We ran r2SCAN+rVV10 on an isolated slab with 6 metal-atom layers built from bulk ferroelectric Pca21 ZrO2 in the (100) orientation (polar along c, peroxide formed by adding 2 O to each face of the 26 Å² cell) (remark: not checked against measurements) and found that its diagonal component of the surface stress tensor along the 5.06 Å cell edge (tension positive) is -1.43 N/m, its transverse surface stress (90° to the 5.06 Å cell axis, tensile > 0) is -1.54 N/m and its shear surface stress abs(f12) (axis 1 along the 5.06 Å lattice vector) is 2.76 N/m.
We ran r2SCAN+rVV10 on a substrate-free Hf0.5Zr0.5O2 film 6 cation layers thick, cut parallel to the (100) plane of the antipolar Pbca crystal (indices in the a, b, c = 10.0, 5.2, 5.1 Å setting, Hf/Zr alternating plane by plane, after adsorption of 2 H2O per side per 27 Å² cell) (remark: not checked against measurements) and found that its diagonal component of the surface stress tensor along the 5.06 Å cell edge (tension positive) is -1.18 N/m, its transverse surface stress (90° to the 5.06 Å cell axis, tensile > 0) is -1.96 N/m and its shear surface stress abs(f12) (axis 1 along the 5.06 Å lattice vector) is 0.00 N/m.